First-principles data

D022 TiAl<sub>3</sub>, Fe at the Ti position (FeTi), 1 in 9 by MACE-MPA-0 (machine-learned potential) -> substitution energy 1.4 eV
η2-AlCu, Cd at the Al position (CdAl) (next to 5 Al and 6 Cu), 1 in 15 by HSE06 -> substitution energy 0.5 eV
triclinic Ta<sub>2</sub>Mo<sub>9</sub> in P-1, no. 2, Nb at the Ta position (NbTa), 1 in 6 by PBEsol -> substitution energy 0.2 eV
monoclinic Ag<sub>2</sub>Ga<sub>2</sub>S<sub>3</sub>Te in C2, no. 5, P at the S position (PS) (site 1 of 2), 1 in 12 by PBEsol -> substitution energy 1.4 eV
monoclinic Ta<sub>2</sub>MoAlN<sub>2</sub> in P2<sub>1</sub>/m, no. 11, W at the Ta position (WTa) (site 1 of 2), 1 in 8 by rMS-RPBEl (remark: doubtful: it includes the strain energy of another functional's geometry) -> substitution energy 2.0 eV
Sr2TaN3 in C2/c, As substituting for N (site 1 of 4), 1 in 12 by SCAN (remark: doubtful: it includes the strain energy of another functional's geometry) -> substitution energy 1.9 eV
monoclinic ScVO<sub>4</sub> in C2/c, no. 15, In at the vanadium position (In<sub>V</sub>), 1 in 4 by PBEsol (remark: doubtful: two programs disagree under PBEsol) -> substitution energy 7.2 eV
Fe3PtN in R-3m, P substituting for N, 1 in 7 by MACE-MPA-0 (machine-learned potential) -> substitution energy 1.7 eV